Simulation summary

PET-MAD-S 1.6 (machine-learned potential) run on hexagonal Ag2CuSn (P-6m2, No. 187) finished: bulk modulus B = 84 GPa
MACE-MPA-0 (machine-learned potential) run on hexagonal Fe3Cu3Sn2 (P-6m2, No. 187) finished: bulk modulus B = 108 GPa
optB88-vdW run on BiAgO2 (R-3m) finished: bulk modulus B = 84 GPa
WC run on rhombohedral Pb2OS (R-3m, No. 166) finished: bulk modulus B = 81 GPa
PET-OMat-S (machine-learned potential) run on L12 AgAu3 finished: bulk modulus B = 122 GPa
r²SCAN run on Al5NP3As (Imm2) finished: bulk modulus B = 99 GPa
PET-MAD-S 1.6 (machine-learned potential) run on orthorhombic TaWMoN3 (Amm2, No. 38) finished: bulk modulus B = 284 GPa
MACE-MPA-0 (machine-learned potential) run on trigonal CoInNi (P3m1, No. 156) finished: bulk modulus B = 112 GPa